[PBEsol+DMFT] LiTaCoGa intermetallic [F-43m]: maximum dynamically screened moment of a d shell in the paramagnetic state = 0.028 μ_B, largest instantaneous d-shell moment m_inst = 1.412 μ_B
[PBEsol+DMFT] MnCoZn2 intermetallic [I4/mmm]: maximum dynamically screened moment of a d shell in the paramagnetic state = 3.270 μ_B, largest instantaneous d-shell moment m_inst = 3.442 μ_B
[PBEsol+DMFT] MnFe6Co7 intermetallic [P2/m]: maximum dynamically screened moment of a d shell in the paramagnetic state = 2.561 μ_B, largest instantaneous d-shell moment m_inst = 3.034 μ_B
[PBEsol+DMFT] iron monoaluminide [Pm-3m], substitutional mercury on the aluminum site, 12.5% Hg doping: maximum dynamically screened moment of a d shell in the paramagnetic state = 0.940 μ_B, largest instantaneous d-shell moment m_inst = 1.906 μ_B
[PBEsol+DMFT] MnCo2Al intermetallic [P4/mmm], neutral missing aluminum atom, 32-atom supercell: maximum dynamically screened moment of a d shell in the paramagnetic state = 3.275 μ_B, largest instantaneous d-shell moment m_inst = 3.491 μ_B
[PBEsol+DMFT] MoInO4 (molybdenum indium oxide) [Cmmm]: maximum dynamically screened moment of a d shell in the paramagnetic state = 0.928 μ_B, largest instantaneous d-shell moment m_inst = 1.650 μ_B
[PBEsol+DMFT] Ti2VIr2CoAl2 [P-4m2], Ge substituting for Al, 1 in 8: maximum dynamically screened moment of a d shell in the paramagnetic state = 2.344 μ_B, largest instantaneous d-shell moment m_inst = 2.766 μ_B
[PBEsol+DMFT] ScNi4Cd intermetallic [F-43m], substitutional cobalt on the nickel site, 1 out of 16: maximum dynamically screened moment of a d shell in the paramagnetic state = 0.780 μ_B, largest instantaneous d-shell moment m_inst = 1.556 μ_B
[PBEsol+DMFT] Cu2Cr3AsS8 [R-3m], neutral missing sulfur atom (next to 3 Cr and 1 Cu), 28-atom supercell: maximum dynamically screened moment of a d shell in the paramagnetic state = 2.929 μ_B, largest instantaneous d-shell moment m_inst = 3.240 μ_B
[PBEsol+DMFT] ilmenite-type magnesium titanate, substitutional ruthenium on the titanium site, 1 out of 14: maximum dynamically screened moment of a d shell in the paramagnetic state = 1.658 μ_B, largest instantaneous d-shell moment m_inst = 2.017 μ_B
[PBEsol+DMFT] VSe5 (vanadium selenide) [Cmcm]: maximum dynamically screened moment of a d shell in the paramagnetic state = 1.234 μ_B, largest instantaneous d-shell moment m_inst = 1.981 μ_B
[PBEsol+DMFT] Rh2AgZn3 intermetallic [Cmmm]: maximum dynamically screened moment of a d shell in the paramagnetic state = 0.000 μ_B, largest instantaneous d-shell moment m_inst = 1.028 μ_B, effective mass enhancement = 1.066
[PBEsol+DMFT] wolframite-type NiMoO4 [P2/c]: maximum dynamically screened moment of a d shell in the paramagnetic state = 1.812 μ_B, largest instantaneous d-shell moment m_inst = 1.871 μ_B
[PBEsol+DMFT] Ti2FePtN (titanium iron platinum nitride) [Cmmm]: maximum dynamically screened moment of a d shell in the paramagnetic state = 1.020 μ_B, largest instantaneous d-shell moment m_inst = 2.012 μ_B, effective mass enhancement = 1.943
[PBEsol+DMFT] MgNi2Sb [Fm-3m], (110) surface, 6.5 Å film: maximum dynamically screened moment of a d shell in the paramagnetic state = 0.106 μ_B, largest instantaneous d-shell moment m_inst = 0.920 μ_B, effective mass enhancement = 1.332
[PBEsol+DMFT] HfTiAu10Zn8 intermetallic [I4/mmm]: maximum dynamically screened moment of a d shell in the paramagnetic state = 0.840 μ_B, largest instantaneous d-shell moment m_inst = 1.779 μ_B, effective mass enhancement = 1.392